Crystal; System; Theory; C-H distance at the transition state (a bond that the reaction forms) [Å]; Si-Cl distance at the transition state (a bond that the reaction forms) [Å]; Hydrogen–chlorine separation in the transition state for the bond that breaks [Å]; Carbon–silicon separation in the transition state for the bond that breaks [Å]
Si(100)(2×1) with two Cl atoms per dimer (one on each Si); "etch step (*Si)2(*SiCl)CCl + HCl(g) → (*Si)2CHCl + *SiCl2 (HCl breaking the C-Si dimer bond; C in place of the reacting Si atom), 1.18 nm² cell"; r2SCAN+rVV10; 1.83; 2.97; 1.36; 3.18